CsReCl$_6$ (R$\bar{3}$, No. 148) | r2SCAN | lowest ω$_{opt}$(Γ) (< 0 if imaginary): 46.73 cm⁻¹
La$_2$Co$_3$Ni (R$\bar{3}$m, No. 166) | WC (remark: doubtful: it includes the strain energy of another functional's geometry) | formation energy from the elements: -0.13 eV per atom
TaV$_2$W$_2$Mo (Amm2, No. 38), same cell size and shape as TaNb$_2$W$_2$Mo | LDA | average DOS within approximately ±0.2 eV of the Fermi level: 1.032 states/eV per atom
Sc$_3$As$_2$S (Immm, No. 71), under 10 GPa | HSE06 | average DOS within approximately ±0.2 eV of the Fermi level: 0.207 states/eV per atom
HfZr$_2$Rh (P4/mmm, No. 123) | HSE06 | atomic volume: 20.0 Å3/atom
Ti2SiSn (I-4m2), on the lattice of Ti2AlSn | PET-OMat-S (machine-learned potential) | lowest ω$_{opt}$(Γ) (< 0 if imaginary): 101.8 cm⁻¹
Ir$_2$PdGa$_3$ (P4/mmm, No. 123), +3% shear, axes [100] and [001] | PBEsol (remark: without LO-TO splitting) | highest Γ-point phonon frequency: 248 cm⁻¹
Rb$_4$Li$_2$BiSb (Amm2, No. 38), +1.5% uniaxial strain parallel to [001] | HSE12 | atomic volume: 40.8 Å3/atom